First-principles data

r2SCAN+U run on Ga4V2O9 [P-3c1, #165] finished: max. atomic moment = 1.53 Bohr magnetons, net magnetization = 0.00 T, energy of the lowest non-ferromagnetic order relative to the ferromagnetic state = -3 meV per magnetic atom